Calculations on the (1 1̄ 0) facet of švenekite (CaH₄As₂O₈) (H termination above O, from the bulk band edges) with r2SCAN meta-GGA yield a CBM depth below vacuum of 2.91 eV.
With HSE06 hybrid DFT, we obtain for a (0 1 0)-oriented monoclinic SmK₃As₂S₈ surface in No. 15 (K₂S₂ (out of K₃S₂) termination above 2 As, from the bulk band edges) (remark: 4f levels left out) a CBM depth below vacuum of 2.45 eV.
With r²SCAN+rVV10, we obtain for a (1 1 0)-oriented tetragonal Cd₂HgMgSe₄ surface in No. 121 (Cd₂Se₂ termination above MgHgSe₂, from the bulk band edges) a CBM depth below vacuum of 4.93 eV.
With HSE06 hybrid DFT, we obtain for a (0 0 1)-oriented monoclinic InFe₂O₄ surface in No. 13 (half a plane of In termination above O, from the bulk band edges) a CBM depth below vacuum of 4.73 eV.
Calculations on a (1 0 0)-oriented orthorhombic SnCdCu₂Se₂S₂ surface in No. 42 (CdSnS₂ termination above Cu₂Se₂, from the bulk band edges) with r2SCAN meta-GGA yield a CBM depth below vacuum of 4.92 eV.
Calculations on a (1 0 0)-oriented orthorhombic SrSbF₅ surface in No. 57 (2 F termination above Sb, from the bulk band edges) with HSE06 hybrid DFT yield a CBM depth below vacuum of 1.76 eV.
Experiment gives CaO (Fm-3m) an electron affinity of 1 eV. Calculations on a (1 1 0)-oriented rocksalt CaO surface (half a plane of CaO termination above CaO, from the bulk band edges) with HSE06 hybrid DFT yield a CBM depth below vacuum of -0.27 eV.
With r2SCAN meta-GGA, we obtain for a (1 1 0)-oriented tetragonal Rh₅Ta₄Sb₅ surface in No. 82 (Rh termination above TaSb, from the bulk band edges) a CBM depth below vacuum of 3.57 eV.
Calculations on a (0 1 0)-oriented orthorhombic NaUO₅B surface in No. 57 (O termination above U, from the bulk band edges) with r2SCAN meta-GGA yield a CBM depth below vacuum of 4.71 eV.
Calculations on a (1 0 0)-oriented monoclinic Sr₂PtO₈H₈ surface in No. 14 (H termination above O, H and O, from the bulk band edges) with HSE06 hybrid DFT yield a CBM depth below vacuum of 1.63 eV.
Calculations on a (1 0 0)-oriented tetragonal Ca₂GeB₂O₇ surface in No. 113 (O termination above Ca, from the bulk band edges) with r2SCAN meta-GGA yield a CBM depth below vacuum of 1.25 eV.
With r2SCAN meta-GGA, we obtain for a (112̄0)-oriented rhombohedral Zn₃Cu₆As₄S₁₂ surface in No. 146 (CuS termination above ZnS, from the bulk band edges) a CBM depth below vacuum of 3.85 eV.
With r2SCAN meta-GGA, we obtain for a (1 1 0)-oriented tetragonal BeZn₃Se₄ surface in No. 121 (Se termination above 2 Zn, from the bulk band edges) a CBM depth below vacuum of 3.49 eV.
With r²SCAN+rVV10, we obtain for a (0 1 0)-oriented monoclinic TcSbO₂F₈ surface in No. 14 (half a plane of O₂F₂ termination above Tc, 2 F, F, 2 F, SbOF₂, SbOF₂, 2 F, F, 2 F, Tc, O₂F₂ and Tc, from the bulk band edges) a CBM depth below vacuum of 5.86 eV.
With HSE06 hybrid DFT, we obtain for a (0 0 1)-oriented monoclinic AlCs₃As₂ surface in No. 14 (Cs termination above Cs and As, from the bulk band edges) a CBM depth below vacuum of 0.73 eV.
With HSE06 hybrid DFT, we obtain for a (1 0 0)-oriented orthorhombic MnBiS₂Cl surface in No. 62 (half a plane of S termination above Bi, from the bulk band edges) a CBM depth below vacuum of 3.18 eV.
Calculations on a (1 0 1)-oriented tetragonal VSbO₄ surface in No. 109 (half a plane of O termination above SbO₂, from the bulk band edges) with HSE06 hybrid DFT yield a CBM depth below vacuum of 4.30 eV.
Calculations on a (0 0 1)-oriented tetragonal Al₂CuAgS₄ surface in No. 121 (Cu (out of AgCu) termination above 2 S, from the bulk band edges) with HSE06 hybrid DFT yield a CBM depth below vacuum of 3.07 eV.
Calculations on the (101) surface of scheelite-type AgTcO4 in I41/a (ending in Ag over O, from the bulk band edges) with HSE06 hybrid DFT yield a CBM depth below vacuum of 4.80 eV.
With r2SCAN meta-GGA, we obtain for a (0 0 1)-oriented triclinic BiBa₂O₄ surface in No. 1 (O termination above O, 2 Ba and 2 O, from the bulk band edges) a CBM depth below vacuum of 2.14 eV.
Calculations on the (0001) surface of Ag2MnTeO6 in R3 (ending in Ag over 3 O and Mn, from the bulk band edges) with r²SCAN+U yield a CBM depth below vacuum of 3.75 eV.
With r2SCAN meta-GGA, we obtain for the (110) surface of diopside (CaMgSi2O6) in C2/c (ending in O (out of SiO2) over SiO (out of SiO2) and O, from the bulk band edges) a CBM depth below vacuum of 2.60 eV.
With r2SCAN meta-GGA, we obtain for a (1 1 1)-oriented monoclinic TiAsO₄F surface in No. 15 (O termination above F and AsO, from the bulk band edges) a CBM depth below vacuum of 6.48 eV.
Calculations on a (1 0 1̄)-oriented monoclinic LaAu₂S₄O₁₆ surface in No. 12 (2 O termination above 2 O, 2 O and 2 S, from the bulk band edges) with r2SCAN meta-GGA yield a CBM depth below vacuum of 6.27 eV.